Compound; Space group; Case; expt.; Functional; Calculated maximum bandgap in the neighbourhood of the Fermi energy [eV]; Calculated electronic gap between occupied and empty levels [eV]
orthorhombic SiSe2; Ibam; Re substituting for Si, 1 in 16; undoped SiSe2 (phase not stated): band gap = 2.4 eV; GW (G₀W₀@r2SCAN); 1.406; 1.406
K2LiGaAs2; Cmce; -; -; DFT-HSE06; 1.558; 1.558
In5GaTeSe5; P3m1; Al_Ga, 1 in every 4 substituted; -; HISS; 1.223; 1.223
CdI2-type silicon disulfide; -; -; -; evGW@r2SCAN; 2.847; 2.847
thortveitite (scandium disilicate); -; Pd_Sc, 1 in every 8 substituted; -; vdW-DF-cx; 2.296; 0.636
Ba2SiSe5; Cm; -; -; WC; 0.941; 0.941
wolframite-type scandium tantalate; -; -; -; TM; 4.265; 4.265
cubic boron arsenide; -; Li_B, 1 in every 27 substituted; undoped BAs (cubic, F-43m): band gap = 1.81 eV; OFR2; 0.959; 0.000